Computed values

DFT-HSE06 gives interstitial Mn in diamond cubic Si (Fd-3m) (charge 0, spin 3/2, about C3v symmetry, nucleus: Si with 4 Si at 2.34 to 2.42 Å and 1 Mn at 2.43 Å, 2.43 Å from the atom with the most spin, mean of 3 alike) (remark: the isotropic part lacks core polarization) an eigenvalue of A(²⁹Si) closest to zero of 22.6 MHz, an intermediate-magnitude principal value of the ²⁹Si hyperfine tensor of 22.7 MHz and a silicon-29 hyperfine interaction along the principal axis of strongest coupling of 28.6 MHz.
DFT-HSE06 gives a fluorine–fluorine defect pair (F_{C}–F_{i}) in 4H-SiC (4H polytype, charge +1, spin 1/2, on the quasi-cubic site of C, about C1 symmetry, nucleus: Si with 1 F at 1.82 Å and 3 C at 1.83 to 1.86 Å, with the most spin) (remark: probably depends on the cell's size; the isotropic part lacks core polarization) an eigenvalue of A(²⁹Si) closest to zero of -23.0 MHz, an intermediate-magnitude principal value of the ²⁹Si hyperfine tensor of -23.8 MHz and a silicon-29 hyperfine interaction along the principal axis of strongest coupling of -75.5 MHz.
DFT-HSE06 predicts that an aluminum–hydrogen defect pair (Al_{Si}–H_{i}) in beta-Si3N4 (charge -1, spin 1/2, about Cs symmetry, nucleus: Si with 4 N at 1.73 to 1.74 Å, 2.71 Å from the atom with the most spin) (remark: this charge is never the stable one; the isotropic part lacks core polarization) has an eigenvalue of A(²⁹Si) closest to zero of -1.24 MHz, an intermediate-magnitude principal value of the ²⁹Si hyperfine tensor of -1.44 MHz and a silicon-29 hyperfine interaction along the principal axis of strongest coupling of -2.71 MHz.